| Compound | Case | Functional | Remark | Result |
|---|---|---|---|---|
| an adlayer of atomic O on Al-terminated γ-TiAl(110) | 1.37 nm² cell | r2SCAN+rVV10//rev-vdW-DF2 | not checked against measurements; lies above a mixture of thinner and denser layers in rev-vdW-DF2; the slab's lower magnetic state isn't used | adlayer formation energy per adsorbate at 2.2/nm², with gas-phase O2 as the reference state -4.65 eV; adlayer formation energy per adsorbate at 4.4/nm², with gas-phase O2 as the reference state -4.61 eV |
| CH adlayer on the Si-terminated Mo5Si3(110) surface | 1.01 nm² cell | optB88-vdW//rev-vdW-DF2 | not checked against measurements | average formation energy per adsorbate with respect to CH4 and H2 gases, 1.0 adsorbates/nm² 0.96 eV; average formation energy per adsorbate with respect to CH4 and H2 gases, 4.0 adsorbates/nm² 0.99 eV; average formation energy per adsorbate with respect to CH4 and H2 gases, 6.0 adsorbates/nm² 1.03 eV; average formation energy per adsorbate with respect to CH4 and H2 gases, 8.0 adsorbates/nm² 1.20 eV |
| CH3C-covered Si-terminated IrSi(011) (cell axes b < a < c) | 1.57 nm² cell | optB88-vdW//rev-vdW-DF2 | not checked against measurements; the surface itself rearranges; at best metastable in rev-vdW-DF2 | average formation energy per adsorbate with respect to CH4 and H2 gases, 10.2 adsorbates/nm² 2.82 eV |
| layer of Si adatoms on the (111) surface of Pt | 1.29 nm² cell | rev-vdW-DF2 | - | average formation energy per adsorbate with respect to SiH4 and H2 gases, 0.8 adsorbates/nm² -1.85 eV; average formation energy per adsorbate with respect to SiH4 and H2 gases, 2.3 adsorbates/nm² -1.80 eV; average formation energy per adsorbate with respect to SiH4 and H2 gases, 4.7 adsorbates/nm² -1.71 eV; average formation energy per adsorbate with respect to SiH4 and H2 gases, 5.4 adsorbates/nm² -1.62 eV; average formation energy per adsorbate with respect to SiH4 and H2 gases, 9.3 adsorbates/nm² -1.21 eV; average formation energy per adsorbate with respect to SiH4 and H2 gases, 15.5 adsorbates/nm² -0.82 eV |
| OH(ads) on Co(0001) | 0.85 nm² cell | optB88-vdW//rev-vdW-DF2 | not checked against measurements | average formation energy per adsorbate with respect to H2O and H2 gases, 1.2 adsorbates/nm² -0.61 eV; average formation energy per adsorbate with respect to H2O and H2 gases, 4.7 adsorbates/nm² -0.49 eV; average formation energy per adsorbate with respect to H2O and H2 gases, 7.1 adsorbates/nm² -0.44 eV; average formation energy per adsorbate with respect to H2O and H2 gases, 9.4 adsorbates/nm² -0.41 eV |
| Me-amd overlayer on the mixed Co/Si-terminated (110) face of CoSi2 | 1.21 nm² cell, Me-amd: N,N'-dimethylacetamidinate | rev-vdW-DF2 | not checked against measurements; the surface itself rearranges; a forced packing, past saturation | adlayer energy of formation normalized per adsorbate, 4.1 adsorbates per nm², reference gases CH4, NH3 and H2 3.76 eV |
| an adlayer of atomic Al on Ru(10-11) | 0.93 nm² cell | rev-vdW-DF2 | not checked against measurements | mean formation energy per adsorbate at 1.1 per nm², against Al(s) -1.50 eV; mean formation energy per adsorbate at 4.3 per nm², against Al(s) -1.49 eV; mean formation energy per adsorbate at 7.6 per nm², against Al(s) -1.48 eV; mean formation energy per adsorbate at 9.7 per nm², against Al(s) -1.36 eV; mean formation energy per adsorbate at 11.9 per nm², against Al(s) -1.30 eV; mean formation energy per adsorbate at 15.1 per nm², against Al(s) -1.20 eV |
| NH overlayer on NiAl(110) with both Al and Ni exposed | 0.94 nm² cell | r2SCAN+rVV10//rev-vdW-DF2 | not checked against measurements | average formation energy per adsorbate with respect to NH3 and H2 gases, 1.1 adsorbates/nm² -0.35 eV; average formation energy per adsorbate with respect to NH3 and H2 gases, 6.4 adsorbates/nm² -0.46 eV; average formation energy per adsorbate with respect to NH3 and H2 gases, 8.5 adsorbates/nm² -0.47 eV |
| adlayer of atomic O on Si-terminated PtSi(011) (axes b < a < c) | 1.58 nm² cell | RPBE//rev-vdW-DF2 | not checked against measurements; the surface itself rearranges; lies above a mixture of thinner and denser layers in rev-vdW-DF2; may be far too high, as forms that rebuild the surface were set aside | adlayer formation energy per adsorbate at 10.1/nm², with gas-phase O2 as the reference state -2.42 eV |
| an adlayer of atomic O on Si-terminated tetragonal WSi2(112) | 1.24 nm² cell | rev-vdW-DF2 | not checked against measurements; lies above a mixture of thinner and denser layers in rev-vdW-DF2 | adlayer formation energy per adsorbate at 2.4/nm², with gas-phase O2 as the reference state -3.49 eV; adlayer formation energy per adsorbate at 4.8/nm², with gas-phase O2 as the reference state -3.57 eV |
| an adlayer of atomic Zr on Si-terminated ZrSi2(021) (axes c < a < b) | 0.92 nm² cell | optB88-vdW//rev-vdW-DF2 | not checked against measurements; the surface itself rearranges; at best metastable in rev-vdW-DF2; may be far too high, as forms that rebuild the surface were set aside | mean formation energy per adsorbate at 13.1 per nm², against Zr(s) 0.01 eV |
| F-covered C54-TiSi2(111) surface with Si termination (atomic F adlayer) | 1.36 nm² cell | optB88-vdW//rev-vdW-DF2 | not checked against measurements | adlayer formation energy per adsorbate at 0.7/nm², with gas-phase F2 as the reference state -3.90 eV |